Calculated properties

According to DFT-PBEsol, K2CuP [Cmcm] (temperature: 300) has a lattice thermal conductivity in its best direction at 300 K by the Boltzmann equation in PBEsol of 1.96 W/(m K), a lattice thermal conductivity in its worst direction at 300 K by the Boltzmann equation in PBEsol of 1.41 W/(m K), a ratio of the best direction's lattice thermal conductivity to the worst's at 300 K by the Boltzmann equation in PBEsol of 1.39, a mean lattice thermal conductivity with one isotope of each element at 300 K by the Boltzmann equation in PBEsol of 1.67 W/(m K), a mean width of the phonons, as a share of their frequency, at 300 K by the Boltzmann equation in PBEsol of 3.3 % and a free path beyond which half of the heat is carried at 300 K by the Boltzmann equation in PBEsol of 8.8 nm.
According to DFT-PBEsol, K4P2S6 [C2/m] (temperature: 300) has a lattice thermal conductivity in its best direction at 300 K by the Boltzmann equation in PBEsol of 0.87 W/(m K), a lattice thermal conductivity in its worst direction at 300 K by the Boltzmann equation in PBEsol of 0.65 W/(m K), a ratio of the best direction's lattice thermal conductivity to the worst's at 300 K by the Boltzmann equation in PBEsol of 1.34, a mean lattice thermal conductivity with one isotope of each element at 300 K by the Boltzmann equation in PBEsol of 0.80 W/(m K), a mean width of the phonons, as a share of their frequency, at 300 K by the Boltzmann equation in PBEsol of 4.7 % and a free path beyond which half of the heat is carried at 300 K by the Boltzmann equation in PBEsol of 7.2 nm.